{"compound": "Np2Pd2In(100) surface", "space_group": "P4/mbm, No. 127", "system": "d_slab = 7.5 Å", "method": "LDA", "remark": "not the ground state", "spin polarisation near the Fermi level [%]": 81.44, "largest spin moment on one atom [μB]": 3.675}